Simulation summary

- monoclinic Sn5Si7 (#8), 1.5 GPa: PBEsol d_max from Si to its first coordination shell 2.613 Å, volumetric strain -2.663 %
- orthorhombic Zr2RuSi2 (#71), ε_[001] = +1%, uniaxial: r²SCAN d_max from Si to its first coordination shell 2.409 Å, strain averaged over the two transverse directions -0.192 %
- orthorhombic WSi3C4 (#38), -1.5% equibiaxial strain in (001): r²SCAN d_max from Si to its first coordination shell 1.955 Å, lattice strain perpendicular to the (001) planes 1.305 %
- monoclinic Mg3ZnSi2O8 (#8), ε_[001] = +1%, uniaxial: HSE06 d_max from Si to its first coordination shell 1.872 Å, strain averaged over the two transverse directions -0.246 %
- FeB-type HfSi (Pnma), at 2.5 GPa: r²SCAN d_max from Si to its first coordination shell 2.863 Å, volumetric strain -1.515 %
- orthorhombic ordered Sn0.25Si0.75 (#51), ε_[001] = -2%, uniaxial: r²SCAN d_max from Si to its first coordination shell 2.545 Å, strain averaged over the two transverse directions 0.597 %
- ZrSi2 (Cmcm), at 9 GPa: r²SCAN d_max from Si to its first coordination shell 2.910 Å, volumetric strain -6.081 %
- orthorhombic SnGeSi4 (#44), 2 GPa: r²SCAN d_max from Si to its first coordination shell 2.536 Å, volumetric strain -2.333 %
- monoclinic Ga4SiO8 (#12), +3% equibiaxial strain in (001): r²SCAN d_max from Si to its first coordination shell 1.912 Å, lattice strain perpendicular to the (001) planes -1.947 %
- orthorhombic SiS2 (Ibam): HSE06+D3 d_max from Si to its first coordination shell 2.126 Å
- orthorhombic PdSi, -1% equibiaxial strain in (001): r²SCAN d_max from Si to its first coordination shell 2.720 Å, lattice strain perpendicular to the (001) planes 1.035 %
- triclinic Zn4Si3GeN8 (#1), 1.5 GPa: r²SCAN d_max from Si to its first coordination shell 1.756 Å, volumetric strain -0.711 %
- orthorhombic SiC (#44), -0.8% equibiaxial strain in (100): r²SCAN d_max from Si to its first coordination shell 1.919 Å, lattice strain perpendicular to the (100) planes 0.212 %
- orthorhombic ordered Sn0.4Si0.1Ge0.5 (#44): r²SCAN d_max from Si to its first coordination shell 2.486 Å
- MgSiO3 post-perovskite (#63), ε_[010] = +1%, uniaxial: r²SCAN d_max from Si to its first coordination shell 1.807 Å, strain averaged over the two transverse directions -0.115 %
- monoclinic Cu2CdSiS2Te2 (#5), ε_[001] = +1%, uniaxial: HSE06 d_max from Si to its first coordination shell 2.164 Å, strain averaged over the two transverse directions -0.374 %
- dehydroxylated pyrophyllite (Al2Si4O11) (#2), ε_[010] = +0.75%, uniaxial: r2SCAN+D3(BJ) d_max from Si to its first coordination shell 1.635 Å, strain averaged over the two transverse directions -0.196 %
- orthorhombic TiMoGe2Si2 (#38), ε_[001] = +2%, uniaxial: r²SCAN d_max from Si to its first coordination shell 2.774 Å, strain averaged over the two transverse directions -0.444 %
- orthorhombic PbSi3CGe3 (#38): r²SCAN d_max from Si to its first coordination shell 2.133 Å
- orthorhombic Co4HfNbSi4 (#65), ε_[100] = +1.6%, uniaxial: r²SCAN d_max from Si to its first coordination shell 2.324 Å, strain averaged over the two transverse directions -0.347 %
- orthorhombic ordered Sn0.375Si0.125Ge0.5 (#38), +0.5% equibiaxial strain in (100): r²SCAN d_max from Si to its first coordination shell 2.611 Å, lattice strain perpendicular to the (100) planes -0.270 %
- orthorhombic ordered Si0.5Sn0.5 (#69), -0.8% equibiaxial strain in (010): r²SCAN d_max from Si to its first coordination shell 2.618 Å, lattice strain perpendicular to the (010) planes 0.633 %
- Lu2Si2O7 (C2/m), -3% biaxial strain in the (100) plane: r²SCAN d_max from Si to its first coordination shell 1.633 Å, lattice strain perpendicular to the (100) planes 2.484 %
- orthorhombic ordered Sn0.5Ge0.25Si0.25 (#42), -1% equibiaxial strain in (100): r²SCAN d_max from Si to its first coordination shell 2.608 Å, lattice strain perpendicular to the (100) planes 0.691 %
- thortveitite (Sc2Si2O7) (#12), ε_[001] = +0.5%, uniaxial: r²SCAN d_max from Si to its first coordination shell 1.633 Å, strain averaged over the two transverse directions -0.167 %
- orthorhombic Si3C (#31), -1.5% equibiaxial strain in (100): PBEsol d_max from Si to its first coordination shell 1.956 Å, lattice strain perpendicular to the (100) planes 1.156 %
- orthorhombic TiMo2TaSi4 (#25), ε_[010] = +1.5%, uniaxial: r²SCAN d_max from Si to its first coordination shell 3.091 Å, strain averaged over the two transverse directions -0.549 %
- orthorhombic ordered Ge0.5Si2.5C (#25): r²SCAN d_max from Si to its first coordination shell 2.288 Å
- CdZnSi2SbP3 (P1), at 8 GPa: HSE06 d_max from Si to its first coordination shell 2.475 Å, volumetric strain -8.336 %
- coesite (SiO2) (#15), +2.4% equibiaxial strain in (100): r²SCAN d_max from Si to its first coordination shell 1.631 Å, lattice strain perpendicular to the (100) planes -1.195 %
- orthorhombic Si5C3 (#38): PBEsol d_max from Si to its first coordination shell 2.043 Å
- SnSi2Ge2 (Cm), at 1.5 GPa: r²SCAN d_max from Si to its first coordination shell 2.583 Å, volumetric strain -1.962 %